{"compound": "tetragonal BaZrAs", "space_group": "P4/nmm, No. 129", "method": "r2SCAN+rVV10", "volume [A^3/atom]": 33}
{"compound": "tetragonal La2Ir4Sn3Sb", "space_group": "P-4m2, No. 115", "method": "DFT-r2SCAN", "volume [A^3/atom]": 22}
{"compound": "PaIBr", "space_group": "C2/m", "method": "r2SCAN+rVV10", "volume [A^3/atom]": 31}
{"compound": "cubic SrCu4Sn12", "space_group": "Im-3, No. 204", "method": "DFT-r2SCAN", "volume [A^3/atom]": 24}
{"compound": "hexagonal Mg2Ni3In", "space_group": "P63/mmc, No. 194", "method": "DFT-r2SCAN", "volume [A^3/atom]": 15}
{"compound": "rhombohedral ordered Sn0.75Ge0.25Br2", "space_group": "R-3m, No. 166", "method": "r2SCAN+rVV10", "volume [A^3/atom]": 33}
{"compound": "orthorhombic Y6CoZn5", "space_group": "Immm, No. 71", "method": "DFT-r2SCAN", "volume [A^3/atom]": 22}
{"compound": "monoclinic Cu6Ge5", "space_group": "C2/c, No. 15", "method": "DFT-r2SCAN", "volume [A^3/atom]": 15}
{"compound": "VMnPd6", "space_group": "P4/mmm", "method": "DFT-r2SCAN", "volume [A^3/atom]": 15}
{"compound": "RaSr2OsO6(O2)", "space_group": "P2/m", "method": "DFT-r2SCAN", "volume [A^3/atom]": 14}
{"compound": "cubic ZrCo2Zn20", "space_group": "Fd-3m, No. 227", "method": "DFT-r2SCAN", "volume [A^3/atom]": 14}
{"compound": "orthorhombic NiTeSe", "space_group": "Pmn21, No. 31", "method": "DFT-r2SCAN", "volume [A^3/atom]": 21}